DFT results

orthorhombic potassium gallium antimonide (K3GaSb2) (#72), (011) face by r²SCAN+rVV10 → surface energy 0.34 J/m2
tetragonal magnesium beryllium gallium telluride (Mg3BeGa8Te16) (#81), (110) face by r2SCAN meta-GGA → surface energy 0.40 J/m2
monoclinic calcium scandium thorium oxide (Ca3Sc8ThO16) (#4), (010) face by r2SCAN meta-GGA → surface energy 1.12 J/m2
strontium hexagallate magnetoplumbite, (10-12) face by r2SCAN meta-GGA → surface energy 1.49 J/m2
triclinic V2Si4O13 (#1), (010) face by r2SCAN meta-GGA (remark: may be polar) → surface energy 1.24 J/m2
monoclinic intermetallic NiPd7In2Al2 (#6), (10-2) face, no spin by r²SCAN+rVV10 → surface energy 1.83 J/m2
hexagonal intermetallic MoBe2 (#194), (20-21) face by r2SCAN meta-GGA → surface energy 3.26 J/m2
Cu4ZnGa2GeS8 (P-42m), (110) surface by r²SCAN+rVV10 → surface energy 0.78 J/m2
tetragonal intermetallic NbIr (#123), (112) face by GGA-PBEsol → surface energy 2.86 J/m2
Ni7Pt (Fm-3m), (331) surface by r2SCAN meta-GGA → surface energy 2.29 J/m2
trigonal Tl6Si2O7 (#147), (11-20) face by r2SCAN meta-GGA → surface energy 0.21 J/m2
orthorhombic Ba8Sn3Sb4O24 (#65), (010) face by r2SCAN meta-GGA → surface energy 1.04 J/m2
beta-silver orthovanadate, (213) face by r2SCAN meta-GGA (remark: perhaps lowered by a distortion) → surface energy 0.41 J/m2
monoclinic Be3ReO3N2H (#6), (001) face by r²SCAN+rVV10 → surface energy 0.63 J/m2
tetragonal potassium iridium phosphide (K3Ir4P4) (#139), (001) face by r²SCAN+rVV10 → surface energy 0.21 J/m2
tetragonal intermetallic NbGa3 (#139), (110) face by r2SCAN meta-GGA → surface energy 1.39 J/m2